Fe3NiB2 (Fmm2) | r2SCAN | average interband ε₂ between 800 and 2500 nm 42
AuAgCu<sub>2</sub>Pd (No. 12) | r2SCAN | average interband ε₂ between 800 and 2500 nm 17
Rh<sub>4</sub>ScLa<sub>2</sub>As<sub>3</sub> (No. 115) | r2SCAN | average interband ε₂ between 800 and 2500 nm 25
EuIrAl4Si2 (P4/mmm) | r2SCAN | average interband ε₂ between 800 and 2500 nm 28
InPt<sub>12</sub>Hf<sub>3</sub> (No. 123) | r2SCAN | average interband ε₂ between 800 and 2500 nm 19
Cu<sub>9</sub>Mn<sub>3</sub>Nd<sub>2</sub>P<sub>7</sub> (No. 174) | r2SCAN | average interband ε₂ between 800 and 2500 nm 18
Ga<sub>2</sub>Zn<sub>2</sub>ZrSc (No. 164) | r2SCAN | average interband ε₂ between 800 and 2500 nm 32
PdTi<sub>4</sub>C<sub>2</sub> (No. 63) | r2SCAN | average interband ε₂ between 800 and 2500 nm 38
InIr<sub>2</sub>Sr<sub>2</sub> (No. 15) | r2SCAN | average interband ε₂ between 800 and 2500 nm 20
Pd<sub>9</sub>Sc<sub>2</sub>La (No. 123) | r2SCAN | average interband ε₂ between 800 and 2500 nm 9.1
CrNbTa<sub>4</sub> (No. 123) | r2SCAN | average interband ε₂ between 800 and 2500 nm 31
PtZr<sub>2</sub> (No. 62) | r2SCAN | average interband ε₂ between 800 and 2500 nm 39